DFT results

HSE06 on r2SCAN geometries gives an O atom (bonded to 1 In and 3 Zn; 2.65 Å from the defect) at an O vacancy holding one H (charge -1; as H on metal; the missing O was bonded to 1 In and 3 Zn; nearest metals Zn at 1.6 Å, Zn at 1.9 Å, In at 2.1 Å, Zn at 2.5 Å and Zn at 3.1 Å) in amorphous InZnO_x (In/Zn = 1/5) (remark: such values missed their lab check; a learned potential made the glass; it may ionize in a larger cell; metals trap two of the electrons, and in HSE06 such forms are almost never as stable as charge +1) a ¹⁷O QCC (C_Q) of -2.83 MHz.
PBEsol on rescaled r2SCAN geometries predicts that one oxygen atom introduced into the amorphous Ti$_{38}$B$_{25}$N$_{37}$ structure (single structural model, most stable position, neighboring titanium atoms at 1.91, 1.94, 2.05 and 2.07 Å, no zero-point correction) (remark: not checked against measurements; a cell of the glass isn't fully settled; a learned potential made the glass) has a ΔE$_{sol}$ per atom from triplet O$_2$(g) at the lowest-energy site of -4.52 eV.
HSE06 gives the Mn–F complex (Mn$_\text{Ga}$–F$_\text{N}$) in hexagonal gallium nitride (charge -1, spin 5/2, about C1 symmetry, nucleus: Mn with 3 N at 2.04 to 2.09 Å and 1 F at 2.09 Å, part of the defect and with the most spin) (remark: transition-metal guests' couplings missed their lab check; the orbital term is left out, and may be large) a ⁵⁵Mn principal hyperfine coupling constant of smallest magnitude of -89.5 MHz, a ⁵⁵Mn principal HFCC A$_{ii}$ (intermediate in magnitude) of -90.0 MHz, a ⁵⁵Mn hyperfine matrix eigenvalue with the largest absolute value of -99.0 MHz and a core-polarisation part of the ⁵⁵Mn Fermi contact term of -225 MHz.
r2SCAN+rVV10 gives initially clean rutile SnO$_2$(110) with 1.6 O atoms per nm² each replaced by 2 F atoms (in-plane supercell area: 1.29 nm2) (remark: from a provisional projection; sensitive to the slab's thickness) a F-Sn ICOHP (avg.), added F attached to 2 Sn of -3.64 eV and an ICOBI_avg (F–Sn) for added F with 2 F–Sn bonds of 0.33.